DFT (PBEsol) predicts that the (10-10) surface of Cs3Rb2AuBi2 (R-3m) (5.5 Å film) has a CBM depth below vacuum of 1.75 eV.
DFT (PBEsol) gives a (010)-oriented surface of ZnHgS2 (#26) (20.7 Å thick film) a CBM depth below vacuum of 4.82 eV.